Gd- and Ta-codoped o-ZrO2 (Pca2₁), Gd at 12.5% and Ta at 12.5% of the cation sublattice, σ = 0, Zr24Gd4Ta4O64 SQS (one configuration), monodomain, direction 1 = longest axis, direction 3 = +P defined from the fluorite structure / r2SCAN+rVV10 (remark: not checked against measurements) / elastic stiffness C44: 82 GPa / elastic stiffness C55: 78 GPa / elastic stiffness C66: 117 GPa
the gas-phase dissociative ionization e⁻ + ZrCl2(OMe) → ZrCl(OMe) + Cl⁺ + 2 e⁻ / r2SCAN-D4//ωB97X-D3(BJ) (remark: not checked against measurements; a ground state's spin is unsure) / thermochemical onset at 0 K: 18.41 eV
the aqueous cleavage of the Si-O bond of Si(OSiH3)2(CH3)-OSiH3 (a cluster model of a low-k organosilicate) by HF with HCl, 3 further explicit waters, etchant at 1 mol/L, its parts already together, associative path / r2SCAN-D4/SMD//B3LYP-D4 (remark: this method missed its lab check; in ωB97M-V/SMD it lies below a neighboring minimum, so is no barrier from that side) / Gibbs free energy of TS2 (Si–O bond cleavage) relative to the separated reactants at 25 °C: 59.3 kJ mol⁻¹
elementary step Mo(NH)(OH)* → Mo(NH)* + OH* on the Mo/N termination of β-Mo2N(001) / r2SCAN+rVV10//rev-vdW-DF2 (remark: this method puts whole depositions too far uphill; the program warned about an electronic state) / ΔE of reaction with adsorbates at infinite separation: 1.46 eV
•N≡Ga3 center near the interface of Al2O3 on GaN(0001), 1.1 Å into the GaN from interface 2, the N face, (000-1), of GaN against Al2O3, total charge 0, reaction: N• + H2 → N-H + H / HISS (remark: one path at one site in one model; the start was held apart, and is no minimum; the released atom ends up bonded, not free; not checked against measurements) / reaction energy (negative = exothermic): -0.74 eV
ferroelectric t-PbTiO3(001) (P4mm) between (001)-oriented platinum plates with no voltage across them, monodomain ferroelectric of 17 cation planes with TiO2 terminations, biaxially strained by -1%, fcc platinum epitaxially strained to it, atomically sharp interfaces / RPBE on r2SCAN+rVV10 geometries (remark: the same calculation in r2SCAN+rVV10 missed its lab check; includes any change in the interface's bonding) / electron barrier with polarization pointing away from the electrode minus that with it pointing toward the electrode: 0.05 eV
diamond cubic silicon, Sb substitutional neighboring a Cl interstitial defect (Sb_Si–Cl_i), net magnetization 1 μB (q = +1), 0 μB (q = 0), metastable geometry for q = +1 / DD-r2SCAN (remark: it has rearranged away from the named sites; one charge is never the lowest (negative U); the pair isn't bound at some charges; such values missed their lab check) / vertical photoluminescence energy for electron capture at charge +1: 0.55 eV / vertical photoionisation energy for electron release from charge state 0: 0.86 eV / vertical PL energy, valence band hole captured by the defect at q = 0: 0.29 eV / vertical valence-band-to-defect transition energy, initial charge +1: 0.60 eV
polar orthorhombic (Pca21) Hf0.5Zr0.5O2 with Ge on 6.25% of the cation sites, clamped to the polar phase's (001) plane at 0% biaxial strain, in its own lowest orientation, one quasi-random Hf15Zr15Ge2O64 cell / DFT-PBEsol (remark: not checked against measurements) / shortest edge length of the pseudo-cubic unit cell: 5.014 angstrom / intermediate pseudocubic lattice parameter: 5.045 angstrom / longest pseudocubic axis: 5.267 angstrom
scandium trialuminide (Al3Sc) (No. 221), Li diffusing by the vacancy mechanism, on the Al sublattice, in a pair with one Al vacancy / DFT-r2SCAN / net Bader charge of the Li atom in the transition state: 0.83 e / μ(Li) at the transition state: 0.0 μB / defect relaxation volume in the saddle-point configuration: 5.3 Å3 / shortest Li-Al interatomic distance at the saddle point: 2.81 angstrom / shortest Li-Sc interatomic distance at the saddle point: 2.93 angstrom
a-InZnO (In:Zn = 1:5), O atom (bonded to 4 Zn; 2.70 Å from the defect) at interstitial H (charge +1; as a hydroxyl; nearest metals Zn at 2.4 Å, Zn at 2.5 Å, Zn at 2.6 Å, Zn at 2.6 Å and Zn at 2.7 Å) / DFT-r2SCAN (remark: such values missed their lab check; a learned potential made the glass; includes a lasting rearrangement of the glass) / C_Q(¹⁷O): -1.33 MHz / η (EFG): 0.33
aluminum nitride (AlN) (No. 186), indium on an aluminum site at an I2-type (0001) stacking fault, charge state 0 / DFT-r2SCAN (remark: not checked against measurements) / ΔE_seg (site adjacent to the fault plane, nearest position, negative = segregation favored): -0.180 eV / change in fault energy per 1% of sites, estimated for a dilute random solid solution: -2.5 mJ/m²
F-43m phase of InAs with Sn-for-In substitution at 6.25% of the In positions (doping level 1.1×10²¹ cm⁻³), neutral dopant repeated periodically, cell clamped at the dopant-free r2SCAN+rVV10 lattice, SO coupling ignored / TASK on r2SCAN geometries (remark: the same calculation in HSE06 missed its lab check; the mass is rough, as the band is strongly mixed; the sampled k-points may miss some valleys) / m*_opt (electrons): 0.285 mₑ / unscreened free-carrier plasma energy: 2.32 eV
clean (0001) surface of β-Si3N4, Cl atom (bonded to Hf) of intact adsorbed HfCl4, adsorbed at an areal density of 0.67/nm² / r2SCAN ΔSCF on r2SCAN+rVV10 geometries (remark: not checked against measurements; the surface is metastable, as it has a lower form; partly dissociated, with a bond stretched by over 18%) / ΔE_B(Cl 2p3/2) relative to Hf-bonded Cl in HfCl4 gas: -2.36 eV / Cl 2p3/2 binding-energy shift excluding final-state relaxation, relative to Cl bound to Hf in gaseous HfCl4: -1.09 eV / final-state effect on the Cl 2p3/2 core-electron binding energy shift from Cl bonded to Hf in gaseous HfCl4: -1.27 eV
4H-silicon carbide (No. 186), H replacing C (H_C), polytype 4H, site C(k), defect charge +1, H off-site after relaxation, free-carrier scattering excluded, 1E20 defects/cm3, directional avg. / PBEsol (partly with r2SCAN force constants) + T-matrix and Boltzmann transport (remark: the same calculation in r2SCAN missed its lab check on dopants that give free carriers; from a small supercell, whose images affect the defect strongly; rough, as an atom is too loosely held to be harmonic) / phonon thermal conductivity at 300 K with the defect's mass mismatch but unchanged force constants: 405 W/(m K)
amorphous mixed oxide of indium, gallium and zinc in the atomic proportions 2:1:1, Ga atom (bonded to 4 O; 2.64 Å from the defect) at interstitial H (charge -1; as a hydroxyl; nearest metals In at 2.6 Å, In at 2.6 Å, Ga at 2.6 Å, In at 3.0 Å and In at 3.1 Å) / DFT-r2SCAN (remark: such values missed their lab check; a learned potential made the glass; it may ionize in a larger cell; metals trap two of the electrons, and in HSE06 such forms are almost never as stable as charge +1; includes a lasting rearrangement of the glass) / NQCC C_Q for Ga-71: -11.3 MHz / η (EFG): 0.82
unsupported ultrathin film of alpha-phase Al2O3 (corundum, R-3c) consisting of 8 cation layers parallel to (0001), indices based on a 4.8 × 4.8 × 13.0 Å unit cell, bare surfaces / r2SCAN+rVV10 (remark: not checked against measurements) / vertical distance from cation layer 1 to cation layer 2, counted from the surface and averaged over the upper and lower faces: 1.717 angstrom / vertical distance from cation layer 2 to cation layer 3, counted from the surface and averaged over the upper and lower faces: 2.230 angstrom / vertical distance from cation layer 3 to cation layer 4, counted from the surface and averaged over the upper and lower faces: 2.175 angstrom / vertical distance from cation layer 4 to cation layer 5, counted from the surface and averaged over the upper and lower faces: 2.152 angstrom
monoclinic HfO2 (P21/c), C on O's site next to N on O's site, charge +2, spin 1/2, on the O site with 3 Hf at a mean 2.08 Å and the O site with 3 Hf at a mean 2.08 Å, about C1 symmetry, nucleus: Hf with 6 O at 2.03 to 2.21 Å and 1 N at 2.37 Å, 3.5 Å from the atom with the most spin / PBEsol on HSE06 geometries / local spin population from Voronoi analysis: 0.023 electrons
methyl-terminated amorphous SiO2 with residual OH (2.8 Si-CH3 and 1.4 OH per nm²), a model of SiOCH, reaction O-H* + Ru(EtCp)2 → O-Ru(EtCp)* + EtCpH (Ru(EtCp)2 = bis(ethylcyclopentadienyl)ruthenium) at a full inhibitor layer of benzoic acid (bound by PhCOOH + OH* → C7H5O2* + H2O; 0.7 per nm²), cell footprint 1.45 nm² / rev-vdW-DF2//r2SCAN+rVV10 (remark: not checked against measurements; an unconfirmed saddle; one patch of a glass that a learned potential made; the slab may have a lower form) / TS energy relative to separated reactants: 1.67 eV / transition-state energy relative to the adsorbed state: 2.42 eV / ΔE_TS = E_TS(with inhibitor) − E_TS(without inhibitor), best site on each surface: 0.47 eV
polar orthorhombic HfO2 with Ce substituting for 6.25% of the cations, ε_biax = -2%, (111) film, one Hf30Ce2O64 SQS, monodomain, axes: 1 long, 3 along P (P = 0 in fluorite) / DFT-PBEsol (remark: not checked against measurements) / effective piezoelectric coefficient d33,f of a clamped film along the film normal: -3.19 pm/V
amorphous InGaZnO4 (cooled at 270 K/ps), O atom (neighbours Zn at 1.97 Å (which has 4 O), Zn at 1.97 Å (4 O), Zn at 2.05 Å (4 O), In at 2.20 Å (6 O)), defect-free, quenched sample 4, 1 eV broadening, energy scale calibrated to ZnO's measured peak / r2SCAN with a full core hole (remark: such values missed their lab check; a learned potential made the glass) / E_onset (O K-edge, σ = 0.25 Mb): 532.04 eV / center of gravity of the O K-edge absorption from 528 to 548 eV: 538.52 eV / O K-edge XANES peak energy (peak 1 of 3): 534.6 eV / photon energy of O K-edge absorption peak 2 of 3: 544.0 eV / position of the 3rd of 3 oxygen K-edge X-ray absorption peaks: 546.5 eV
gadolinium-doped AlN, hexagonal BN-like polymorph with planarity enforced, 33.3% cation-site doping, in-plane lattice fixed to that of wurtzite (0001) at -2% biaxial strain, one Al32Gd16N48 special quasirandom structure / DFT-r2SCAN (remark: not checked against measurements) / total energy difference with respect to the wurtzite-phase film: 458.3 meV per formula unit
bare RuAl(110), surface Ru atom (bonded to 6 Al and 4 Ru, and to N of the adsorbate; 0.2 Å above the adsorbate-free surface's top heavy atom; one of 2 alike) beside intact adsorbed NH2, coverage 1.00 per nm² / RPBE ΔSCF on r2SCAN+rVV10 geometries (remark: its lab check passed, but had no case like this; its calibration, in a metal, may not carry over) / E_B(Ru 3d5/2) (E_F = 0, calibrated to one experimental line): 279.05 eV
BH adlayer on the Ni(111) surface, 0.85 nm² of surface per periodic cell / RPBE//rev-vdW-DF2 (remark: not checked against measurements) / average formation energy per adsorbate at a coverage of 18.9 nm⁻², relative to gas-phase BH3 and H2: -0.96 eV / average formation energy per adsorbate at a coverage of 21.2 nm⁻², relative to gas-phase BH3 and H2: -0.86 eV
ruthenium (Ru) (No. 194), (0001) cleavage with B occupying interstitial sites on the fracture plane, B coverage 3.95 atoms nm⁻² or 1 per 4 primitive 1×1 cells, no net cell charge, cleavage through a 2.13 Å interlayer gap / DFT-r2SCAN (remark: not checked against measurements) / change in rigid work of separation per B atom relative to the pure crystal: -0.60 eV / peak tensile stress in unrelaxed cleavage: 38.1 GPa / relative change in peak traction with respect to the pure crystal: -3.9 %
isolated neutral Mn–Ni diatomic system, energies in the center-of-mass system, classical scattering by the repulsive branch of the lowest state identified / scalar-relativistic ωB97M-V (remark: not checked against measurements) / σ_m at 100 eV: 3.08 Å² / σ_m at 300 eV: 1.91 Å² / σ_m at 1000 eV: 1.04 Å² / σ_m at 3000 eV: 0.551 Å²
aqueous oxidation of the Si-H bond of Si(OSiH3)(SiH3)2-H (a cluster model of silicon's native oxide) by HO2⁻, multistep oxidation in 1 M etchant with 3 extra explicit solvent waters / ωB97M-V/C-PCM//B3LYP-D4 (remark: this method missed its lab check; probably too high, as this functional overestimates saddles with a long O-O bond) / largest free energy barrier at 25 °C measured from the reactants or any preceding minimum: 59.4 kJ mol⁻¹ / log10 of the pseudo-first-order Eyring rate constant per bond in s⁻¹ at 25 °C and 1 mol/L etchant: 2.4
amorphous mixed oxide of indium, gallium and zinc in the atomic proportions 1:3:2, Zn atom (neighbours O at 1.91, 1.96, 1.97 and 2.11 Å; nearest metal Ga at 3.07 Å; 3.98 Å from the defect) at an O vacancy (charge +2; the missing O was bonded to 2 In, 1 Ga and 1 Zn; nearest metals Ga at 2.1 Å, In at 2.3 Å, Zn at 2.5 Å, In at 2.7 Å and Ga at 3.6 Å) / HSE06 ΔSCF on r2SCAN geometries (remark: not checked against measurements; a learned potential made the glass; includes a lasting rearrangement of the glass; without the cell's charged background, about 0.2 eV higher per unit of positive charge) / Zn 2p XPS binding energy shift vs. the mean over Zn atoms in the defect-free film: -0.01 eV
regular Si-Si bond with added 2 H near the interface of nitrided SiO2 on Si(001), d_int = 1.2 Å (in Si, from interface #1) / DFT-HSE06 (remark: one site in one model; shallow levels aren't counted) / q for all E_F within the Si band gap: 0.00 e
isolated neutral Mg–Sc diatomic system, energies in the center-of-mass system, classical scattering by the repulsive branch of the lowest state identified / scalar-relativistic CCSD(T) (remark: not checked against measurements; less sure, as one determinant describes the pair poorly) / σ_m at 100 eV: 3.19 Å² / σ_m at 300 eV: 1.63 Å² / σ_m at 1000 eV: 0.725 Å² / σ_m at 3000 eV: 0.313 Å²
amorphous phase of GeO2, reaction Ge-O + H2O → Ge-OH + H-O of one molecule with one Ge-O bond, single typical site: bond length 1.75 Å, Ge under attack with 4 O neighbors, departing O with 2 Ge neighbors and a bond angle of 132° / rev-vdW-DF2 on r2SCAN+rVV10 geometries (remark: barely checked against measurements; a learned potential made the glass; probably about 0.2 eV too low, to judge by coupled cluster on molecules; the attacked bond doesn't fully break) / ΔE‡ (relative to the separated gas molecule and glass): 0.73 eV
[TaF4(OH)2]- in aqueous media, octahedral, S = 0 / B3LYP-D4/C-PCM with 12 explicit outer waters / average bond distance r(Ta–F): 1.974 angstrom / average Ta–OH bond length: 1.914 angstrom / number of solute–H···OH₂ hydrogen bonds to the outer waters: 2 / total number of HBs accepted from the outer solvating waters: 6
free-standing (100) slab of polar orthorhombic (Pca21) ZrO2 with 6 cation layers, polar axis ∥ c, double-sided HF adsorption at 2 per 26 Å² per face / HSE06 on r2SCAN+rVV10 geometries (remark: not checked against measurements; sensitive to the arrangement of H; the k-mesh can miss a band edge) / ionisation energy (mean of both faces): 8.52 eV / mean electron affinity of the two faces: 2.91 eV / theoretical band-gap energy (counting any surface states): 5.6 eV